At the r2SCAN+rVV10 with HSE06 band edges level, Fm-3m K2Te(110) on Pnma Sb2Se3(100) shows a valence band step from Sb2Se3 to K2Te of -0.129 eV and a conduction band step from Sb2Se3 to K2Te of 1.31 eV.
At the r2SCAN+rVV10 with HSE06 band edges level, Fm-3m PbS(100) on Fm-3m ScN(100) shows a valence band step from ScN to PbS of 0.267 eV and a conduction band step from ScN to PbS of -0.213 eV.
At the r2SCAN+rVV10 with HSE06 band edges level, the rhombohedral YOF(0001)/orthorhombic SrGa2Te4(010) interface shows a valence band step from SrGa2Te4 to YOF of -3.78 eV and a conduction band step from SrGa2Te4 to YOF of 2.03 eV.
According to r2SCAN+rVV10 with HSE06 band edges, the cubic Ge(100)/cubic CaS(100) interface, coincidence cell 2 has a valence band step from CaS to Ge of 2.31 eV and a conduction band step from CaS to Ge of -0.416 eV.
According to r2SCAN+rVV10 with HSE06 band edges, the cubic LuNiSb(100)/cubic Ge(100) interface has a valence band step from Ge to LuNiSb of -0.0606 eV and a conduction band step from Ge to LuNiSb of -0.388 eV.
According to r2SCAN+rVV10 with HSE06 band edges, the M'-GdTaO4(001)/cubic Si(110) interface (remark: 4f levels left out) has a valence band step from Si to GdTaO4 of -3.47 eV and a conduction band step from Si to GdTaO4 of 1.01 eV.
At the r2SCAN+rVV10 with HSE06 band edges level, P63mc InN(0001)A on P-3m1 Li2CeN2(0001) shows a valence band step from Li2CeN2 to InN of -0.170 eV and a conduction band step from Li2CeN2 to InN of -2.16 eV.
According to r2SCAN+rVV10 with HSE06 band edges, the hexagonal MgTe(11-20)/tetragonal Sr3Ti2O7(001) interface has a valence band step from Sr3Ti2O7 to MgTe of 1.74 eV and a conduction band step from Sr3Ti2O7 to MgTe of 1.41 eV.